Relaxed structures from a DFT study of S on Sb's site at the Sb core of the 30° Shockley partial in AlSb (F-43m)

They can include metastable forms and reference structures, such as a clean host or a free molecule. Learned potentials proposed many of the starting structures, and made any amorphous part.

The defect in the dipole's cell (Al288SSb287, charge -1), relaxed in r2SCAN:
576
Lattice="23.3494 -21.4254 1.0394 22.1577 21.4254 -0.9375 0 0 17.4789" pbc="T T T"
Sb 13.614 10.243 -0.397
Al 16.154 11.128 -0.26
Al 31.332 11.215 -0.329
Sb 18.718 6.662 -0.21
Sb 26.324 6.688 -0.177
Al 21.248 7.553 -0.174
Al 28.839 7.591 -0.236
Sb 21.229 10.231 -0.187
Sb 28.823 10.275 -0.24
Al 23.755 11.124 -0.182
Sb 16.184 13.811 -0.231
Al 18.724 14.698 -0.152
Al 26.283 14.701 -0.178
Sb 23.874 3.112 -0.091
Al 18.768 3.981 -0.139
Al 26.388 4.011 -0.117
Sb 23.764 13.8 -0.142
Sb 18.793 17.374 -0.057
Sb 26.331 17.372 -0.092
Al 16.434 0.391 0.027
Al 24 0.439 0.041
Al 21.335 18.281 -0.028
Sb 13.929 -0.514 0.107
Al 13.942 -3.192 0.269
Al 29.266 -3.119 0.254
Sb 31.912 -7.568 0.424
S 11.662 -4.104 0.435
Sb 34.463 -3.911 0.418
Al 11.666 -6.552 0.468
Al 34.444 -6.617 0.527
Sb 9.176 -7.528 0.642
Al 6.682 -3.127 0.79
Al 37.024 -3.065 0.914
Sb 6.788 -0.454 0.966
Al 4.318 0.462 1.024
Sb 44.877 -0.464 1.188
Al 42.385 0.447 1.246
Sb 4.628 3.127 1.324
Sb 37.188 -0.404 1.372
Al 7.216 3.951 1.412
Sb 7.252 6.648 1.507
Al 37.575 4.086 1.619
Sb 37.617 6.751 1.657
Al 9.797 7.528 1.702
Sb 12.428 3.034 1.844
Sb 35.068 3.264 1.811
Al 32.586 7.64 1.802
Sb 32.566 10.306 1.831
Al 12.344 11.164 1.763
Sb 10.312 -0.648 1.868
Sb 14.906 6.664 1.87
Sb 30.096 6.693 1.938
Sb 17.429 10.239 1.937
Al 14.942 3.979 1.958
Al 30.157 4.014 2.003
Sb 22.524 6.669 2.017
Al 17.439 7.558 1.96
Al 25.046 7.56 2.007
Sb 25.018 10.233 1.997
Al 19.963 11.127 1.995
Al 27.537 11.127 1.954
Sb 19.983 13.806 2.035
Sb 27.528 13.796 1.991
Sb 32.738 -0.453 2.119
Sb 20.064 3.108 2.066
Sb 27.653 3.113 2.07
Al 22.588 3.994 2.08
Al 22.513 14.701 2.053
Sb 22.576 17.377 2.147
Al 25.105 18.288 2.12
Sb 25.301 -0.459 2.218
Al 20.199 0.438 2.227
Al 27.811 0.438 2.181
Sb 17.68 -0.448 2.261
Al 12.662 0.377 2.289
Sb 20.398 -18.297 2.4
Al 22.921 -17.394 2.366
Sb 22.993 -14.717 2.446
Al 22.99 -6.689 2.447
Sb 15.27 -4.021 2.448
Sb 22.919 -4.016 2.371
Al 17.799 -3.115 2.359
Al 25.444 -3.131 2.379
Al 17.973 -13.802 2.506
Al 25.524 -13.829 2.46
Sb 25.549 -11.15 2.486
Sb 17.978 -11.131 2.53
Al 28.085 -10.272 2.536
Al 20.496 -10.248 2.484
Sb 20.47 -7.575 2.461
Sb 28.075 -7.591 2.502
Al 15.412 -6.687 2.536
Sb 30.562 -4.014 2.481
Al 33.089 -3.078 2.534
Al 12.908 -10.205 2.631
Sb 12.88 -7.509 2.644
Al 30.606 -6.693 2.583
Al 10.409 -3.135 2.597
Al 35.049 0.724 2.619
Sb 33.168 -11.194 2.693
Sb 35.716 -7.56 2.744
Al 7.878 -6.733 2.856
Sb 7.931 -4.084 2.909
Al 38.265 -6.702 2.984
Sb 38.324 -4.022 3.075
Al 8.224 0.351 3.145
Al 40.889 -3.144 3.176
Sb 3.109 -0.456 3.226
Al 0.609 0.452 3.301
Sb 41.139 -0.474 3.411
Al 38.645 0.401 3.511
Sb 8.502 3.026 3.604
Sb 38.799 3.104 3.751
Al 36.354 7.651 3.844
Al 11.064 3.89 3.95
Sb 11.073 6.601 3.923
Al 33.865 4.191 4.004
Sb 33.825 6.833 3.993
Al 13.605 7.541 4.03
Sb 13.612 10.241 3.974
Al 31.306 11.149 4.043
Al 28.83 7.572 4.13
Sb 28.796 10.244 4.129
Al 16.151 11.132 4.111
Sb 16.176 13.819 4.143
Sb 16.251 3.106 4.18
Sb 31.424 3.114 4.174
Al 18.782 3.996 4.235
Al 26.381 3.997 4.248
Sb 18.722 6.672 4.16
Sb 26.317 6.672 4.189
Al 21.252 7.559 4.196
Sb 21.233 10.236 4.18
Al 23.759 11.128 4.187
Sb 23.772 13.805 4.226
Al 18.717 14.7 4.223
Al 26.294 14.703 4.196
Al 31.518 0.415 4.327
Sb 23.869 3.105 4.272
Sb 18.779 17.377 4.325
Sb 26.36 17.378 4.275
Al 21.32 18.282 4.346
Sb 21.514 -0.455 4.399
Sb 29.02 -0.46 4.408
Al 16.391 0.44 4.443
Al 24.023 0.434 4.387
Sb 24.172 -18.293 4.543
Sb 19.098 -4.013 4.545
Al 21.622 -3.126 4.531
Al 19.144 -17.4 4.601
Al 26.717 -17.399 4.554
Sb 26.787 -14.72 4.646
Al 21.734 -13.826 4.637
Sb 24.26 -7.583 4.64
Al 19.198 -6.683 4.639
Sb 26.728 -4.028 4.586
Al 29.253 -3.124 4.629
Sb 13.873 -0.466 4.558
Sb 19.214 -14.719 4.673
Al 29.334 -13.848 4.714
Sb 29.364 -11.159 4.734
Sb 21.752 -11.147 4.665
Al 24.278 -10.26 4.666
Al 16.713 -10.244 4.719
Sb 16.687 -7.576 4.704
Al 26.79 -6.704 4.671
Al 14.083 -3.126 4.678
Sb 14.19 -11.106 4.79
Sb 31.916 -7.565 4.793
Sb 11.587 -4.008 4.845
Sb 34.481 -3.909 4.783
Al 31.903 -10.263 4.852
Al 11.624 -6.683 4.877
Al 34.45 -6.617 4.892
Sb 9.132 -7.613 5.02
Al 6.732 -3.148 5.157
Al 35.105 0.725 5.234
Al 37.064 -3.098 5.263
Sb 6.923 -0.475 5.338
Al 4.418 0.45 5.407
Sb 44.829 -0.46 5.565
Al 42.328 0.449 5.643
Sb 37.416 -0.469 5.72
Sb 4.638 3.124 5.694
Al 7.206 3.982 5.764
Al 37.598 4.094 5.947
Sb 7.251 6.67 5.868
Sb 37.62 6.759 6.004
Sb 35.11 3.243 6.132
Al 9.798 7.537 6.07
Al 12.344 11.168 6.133
Sb 12.393 3.036 6.225
Sb 14.897 6.656 6.244
Al 32.576 7.635 6.209
Sb 32.564 10.291 6.218
Al 14.936 3.969 6.333
Al 30.144 4.01 6.341
Sb 30.086 6.686 6.309
Al 17.435 7.553 6.331
Sb 17.427 10.235 6.304
Al 27.531 11.116 6.328
Sb 20.082 3.114 6.434
Sb 27.641 3.107 6.438
Al 22.601 3.998 6.449
Sb 22.529 6.671 6.386
Al 25.049 7.557 6.375
Sb 25.014 10.23 6.368
Al 19.962 11.123 6.363
Sb 19.985 13.801 6.401
Sb 27.52 13.784 6.37
Al 22.515 14.699 6.42
Sb 32.953 -0.391 6.472
Sb 22.581 17.375 6.508
Al 25.11 18.287 6.484
Sb 17.762 -0.456 6.583
Sb 25.269 -0.466 6.598
Al 20.258 0.445 6.572
Al 27.767 0.433 6.576
Al 22.913 -17.394 6.737
Sb 22.906 -4.018 6.73
Al 17.872 -3.126 6.748
Al 25.432 -3.136 6.745
Sb 20.384 -18.295 6.774
Sb 22.988 -14.716 6.817
Al 25.52 -13.824 6.829
Al 20.492 -10.246 6.849
Sb 20.465 -7.574 6.826
Al 22.985 -6.69 6.815
Sb 15.376 -4.04 6.83
Sb 30.585 -3.992 6.845
Al 12.644 0.409 6.8
Al 17.976 -13.8 6.868
Sb 17.975 -11.13 6.894
Sb 25.549 -11.145 6.855
Al 28.087 -10.265 6.908
Sb 28.082 -7.581 6.872
Al 15.425 -6.708 6.898
Al 33.118 -3.042 6.89
Al 12.933 -10.285 7.005
Sb 12.925 -7.628 6.997
Al 30.617 -6.677 6.951
Sb 33.168 -11.188 7.062
Sb 35.712 -7.557 7.116
Al 7.873 -6.759 7.233
Al 10.377 -3.258 7.179
Sb 7.875 -4.104 7.335
Al 38.259 -6.697 7.364
Sb 38.307 -4.014 7.472
Al 40.869 -3.131 7.558
Sb 3.108 -0.454 7.561
Al 0.615 0.456 7.636
Al 8.004 0.462 7.627
Sb 41.044 -0.451 7.819
Sb 10.379 -0.666 7.882
Al 38.541 0.487 7.963
Sb 8.461 3.1 7.985
Sb 38.775 3.166 8.135
Al 36.364 7.606 8.219
Al 11.056 3.91 8.338
Al 33.861 4.058 8.349
Sb 11.066 6.615 8.296
Sb 13.612 10.245 8.343
Sb 33.85 6.729 8.354
Al 13.603 7.548 8.402
Al 31.294 11.146 8.415
Sb 16.277 3.11 8.544
Sb 31.385 3.133 8.535
Sb 18.731 6.682 8.529
Al 28.824 7.558 8.503
Sb 28.792 10.229 8.501
Al 16.154 11.129 8.48
Sb 16.184 13.812 8.508
Al 31.598 0.47 8.616
Sb 23.873 3.105 8.646
Al 18.799 4.009 8.6
Al 26.385 3.998 8.621
Sb 26.31 6.67 8.562
Al 21.259 7.564 8.565
Sb 21.232 10.239 8.552
Al 23.757 11.127 8.558
Sb 23.762 13.802 8.6
Al 18.724 14.699 8.587
Al 26.282 14.697 8.57
Sb 29.089 -0.453 8.744
Sb 18.797 17.375 8.682
Sb 26.318 17.369 8.661
Al 21.339 18.28 8.714
Sb 21.51 -0.456 8.78
Al 24.013 0.433 8.771
Al 16.568 0.451 8.775
Sb 24.173 -18.292 8.908
Al 26.715 -17.395 8.923
Sb 19.14 -4.02 8.939
Al 21.649 -3.127 8.913
Sb 14.112 -0.491 8.863
Al 19.141 -17.39 8.977
Sb 19.207 -14.71 9.046
Sb 26.786 -14.717 9.011
Al 21.729 -13.82 9.008
Sb 21.749 -11.141 9.034
Al 24.276 -10.255 9.036
Sb 24.26 -7.578 9.009
Al 19.202 -6.692 9.013
Al 26.791 -6.698 9.04
Sb 26.727 -4.02 8.952
Al 14.135 -3.17 9.028
Al 29.259 -3.121 8.992
Al 29.334 -13.852 9.09
Sb 29.363 -11.162 9.105
Al 16.711 -10.261 9.092
Sb 16.691 -7.591 9.075
Sb 14.199 -11.157 9.177
Al 31.901 -10.263 9.222
Sb 31.911 -7.564 9.164
Al 11.684 -6.855 9.228
Sb 11.704 -4.229 9.248
Sb 34.462 -3.909 9.157
Al 34.443 -6.615 9.265
Sb 9.138 -7.627 9.392
Al 6.667 -3.136 9.546
Al 37.024 -3.062 9.652
Sb 6.714 -0.454 9.755
Al 4.258 0.475 9.809
Sb 44.865 -0.462 9.91
Al 42.375 0.451 9.974
Sb 37.188 -0.4 10.108
Sb 4.61 3.136 10.077
Al 7.189 3.983 10.175
Sb 7.243 6.67 10.255
Al 37.572 4.093 10.362
Sb 37.61 6.759 10.406
Al 9.792 7.537 10.45
Al 32.582 7.618 10.545
Al 12.343 11.167 10.504
Sb 12.443 3.062 10.576
Sb 35.066 3.265 10.552
Sb 14.913 6.676 10.61
Sb 32.568 10.276 10.571
Al 14.969 3.995 10.695
Al 30.154 4.002 10.745
Sb 30.091 6.677 10.68
Al 17.447 7.566 10.701
Al 25.049 7.561 10.748
Sb 17.432 10.245 10.678
Sb 25.017 10.234 10.739
Al 19.965 11.131 10.736
Al 27.534 11.122 10.694
Sb 27.531 13.791 10.735
Sb 20.084 3.116 10.805
Sb 27.649 3.106 10.811
Al 22.602 4.001 10.819
Sb 22.53 6.674 10.757
Sb 19.981 13.808 10.776
Al 22.511 14.701 10.796
Sb 10.443 -0.685 10.861
Sb 32.736 -0.451 10.86
Al 27.807 0.433 10.922
Sb 22.577 17.375 10.895
Al 25.108 18.283 10.883
Sb 17.784 -0.457 10.988
Sb 25.297 -0.462 10.961
Al 12.839 0.433 10.999
Al 20.271 0.447 10.963
Sb 20.393 -18.294 11.138
Al 22.917 -17.391 11.105
Sb 22.916 -4.016 11.118
Al 17.889 -3.128 11.124
Al 25.441 -3.133 11.122
Sb 22.989 -14.713 11.184
Al 17.969 -13.802 11.248
Al 25.52 -13.826 11.199
Sb 25.545 -11.147 11.224
Al 20.491 -10.247 11.225
Sb 20.468 -7.574 11.203
Sb 28.071 -7.591 11.243
Al 22.988 -6.689 11.188
Sb 15.397 -4.048 11.209
Sb 30.558 -4.013 11.219
Sb 17.972 -11.132 11.274
Al 28.083 -10.273 11.28
Al 15.435 -6.716 11.268
Al 30.604 -6.692 11.324
Al 33.086 -3.077 11.273
Sb 33.166 -11.187 11.434
Al 12.945 -10.32 11.393
Sb 12.951 -7.674 11.399
Al 10.432 -3.304 11.426
Al 35.049 0.724 11.36
Sb 35.715 -7.558 11.483
Al 7.883 -6.739 11.595
Al 38.265 -6.701 11.722
Sb 7.904 -4.079 11.686
Sb 38.323 -4.021 11.812
Al 40.888 -3.143 11.914
Al 8.154 0.394 11.896
Sb 3.031 -0.459 11.974
Al 0.552 0.458 12.038
Sb 41.137 -0.472 12.145
Al 38.643 0.403 12.248
Sb 8.512 3.046 12.342
Sb 38.796 3.107 12.493
Al 36.358 7.642 12.615
Al 11.086 3.893 12.705
Al 33.865 4.188 12.749
Sb 11.076 6.603 12.661
Sb 33.825 6.829 12.741
Sb 13.612 10.244 12.714
Al 13.608 7.545 12.772
Al 31.305 11.142 12.774
Sb 16.272 3.111 12.915
Sb 31.423 3.112 12.919
Sb 18.731 6.68 12.9
Sb 26.317 6.672 12.931
Al 21.259 7.565 12.936
Al 28.83 7.568 12.869
Sb 21.238 10.241 12.922
Sb 28.796 10.238 12.868
Al 16.151 11.134 12.852
Al 23.763 11.133 12.929
Sb 16.174 13.82 12.883
Al 26.297 14.711 12.935
Sb 23.871 3.106 13.017
Al 18.796 4.005 12.971
Al 26.382 3.997 12.99
Sb 23.775 13.809 12.968
Al 18.715 14.7 12.963
Sb 26.389 17.384 13.037
Al 16.495 0.444 13.138
Al 24.032 0.435 13.138
Al 31.516 0.414 13.07
Sb 18.774 17.377 13.064
Al 21.313 18.281 13.088
Sb 14.019 -0.474 13.232
Sb 21.527 -0.454 13.161
Sb 29.017 -0.46 13.152
Sb 24.159 -18.29 13.285
Al 19.141 -17.398 13.342
Al 26.703 -17.39 13.308
Sb 19.121 -4.016 13.335
Sb 26.725 -4.027 13.329
Al 21.639 -3.126 13.296
Sb 19.211 -14.717 13.416
Sb 26.781 -14.712 13.387
Al 21.731 -13.823 13.378
Sb 21.749 -11.145 13.406
Al 24.276 -10.258 13.407
Sb 24.257 -7.582 13.383
Al 19.206 -6.686 13.39
Al 26.788 -6.703 13.414
Al 14.12 -3.148 13.372
Al 29.251 -3.124 13.371
Al 29.331 -13.851 13.474
Sb 29.363 -11.161 13.48
Al 16.715 -10.249 13.471
Sb 16.696 -7.581 13.454
Sb 31.915 -7.564 13.533
Sb 34.48 -3.909 13.522
Sb 14.197 -11.12 13.592
Al 31.901 -10.262 13.595
Al 11.673 -6.786 13.569
Al 34.449 -6.616 13.632
Sb 11.673 -4.146 13.629
Sb 9.146 -7.623 13.752
Al 6.76 -3.106 13.927
Al 37.064 -3.099 14.002
Al 35.108 0.722 13.976
Sb 6.826 -0.432 14.082
Al 4.339 0.459 14.134
Sb 44.807 -0.461 14.313
Al 42.313 0.449 14.386
Sb 4.631 3.126 14.436
Sb 37.42 -0.47 14.46
Al 7.221 3.938 14.538
Sb 7.256 6.638 14.617
Al 37.601 4.09 14.698
Sb 37.625 6.753 14.768
Al 9.798 7.526 14.814
Sb 35.111 3.24 14.876
Al 12.342 11.166 14.873
Sb 10.316 -0.737 15.046
Sb 12.425 3.034 14.953
Sb 14.906 6.661 14.981
Al 32.579 7.646 14.953
Sb 17.43 10.237 15.045
Sb 32.565 10.307 14.958
Al 14.945 3.974 15.066
Al 30.146 4.017 15.084
Sb 22.53 6.673 15.128
Sb 30.089 6.695 15.051
Al 17.439 7.557 15.07
Al 25.051 7.562 15.116
Sb 25.021 10.235 15.109
Al 19.963 11.124 15.104
Al 27.54 11.127 15.064
Sb 19.985 13.801 15.141
Sb 27.533 13.795 15.104
Sb 32.955 -0.391 15.213
Sb 20.076 3.112 15.177
Sb 27.643 3.112 15.181
Al 22.597 3.998 15.192
Al 22.513 14.699 15.159
Sb 22.576 17.373 15.248
Al 25.103 18.287 15.221
Sb 17.747 -0.454 15.346
Al 20.248 0.442 15.327
Al 27.767 0.438 15.323
Sb 25.269 -0.462 15.352
Al 12.656 0.374 15.369
Sb 20.38 -18.296 15.514
Al 22.907 -17.392 15.481
Sb 22.915 -4.017 15.491
Al 17.838 -3.12 15.514
Al 25.438 -3.133 15.495
Sb 22.987 -14.714 15.557
Al 17.978 -13.799 15.616
Al 25.518 -13.822 15.573
Sb 17.977 -11.129 15.646
Sb 25.549 -11.143 15.596
Al 20.495 -10.247 15.597
Sb 20.467 -7.574 15.578
Sb 28.083 -7.581 15.613
Al 15.429 -6.696 15.637
Al 22.988 -6.69 15.562
Sb 15.318 -4.031 15.597
Sb 30.586 -3.992 15.585
Al 33.119 -3.043 15.631
Al 28.087 -10.265 15.651
Al 30.618 -6.677 15.691
Sb 33.167 -11.196 15.802
Al 12.921 -10.237 15.791
Sb 12.911 -7.556 15.789
Sb 35.71 -7.559 15.856
Al 10.486 -3.218 15.882
Al 7.882 -6.731 15.951
Al 38.257 -6.698 16.104
Sb 7.97 -4.082 16.095
Sb 38.304 -4.015 16.211
Al 40.866 -3.134 16.298
Sb 3.079 -0.457 16.303
Al 8.255 0.34 16.325
Al 0.598 0.457 16.383
Sb 41.047 -0.455 16.569
Al 38.544 0.478 16.708
Sb 8.515 3.021 16.729
Sb 38.78 3.154 16.877
Sb 11.077 6.602 17.032
Al 36.359 7.627 16.971
Al 11.075 3.892 17.073
Al 33.864 4.064 17.09
Sb 33.851 6.738 17.096
Al 13.606 7.545 17.139
Sb 16.24 3.071 17.286
Sb 31.389 3.139 17.275
Al 31.602 0.474 17.356
Sb 21.49 -0.451 17.54
Sb 29.095 -0.451 17.485
Sb 24.172 -18.291 17.647
Al 19.143 -17.393 17.72
Al 26.717 -17.395 17.663
Sb 19.117 -4.013 17.692
Sb 26.737 -4.019 17.695
Al 21.634 -3.121 17.66
Sb 19.212 -14.714 17.788
Sb 26.787 -14.717 17.752
Al 29.339 -13.861 17.829
Al 21.733 -13.823 17.751
Sb 29.365 -11.169 17.844
Sb 21.755 -11.145 17.776
Al 24.281 -10.257 17.778
Al 16.711 -10.245 17.838
Sb 16.679 -7.573 17.826
Sb 24.265 -7.58 17.751
Al 19.195 -6.686 17.76
Al 26.795 -6.696 17.781
Sb 14.193 -11.125 17.942
Al 31.902 -10.267 17.961
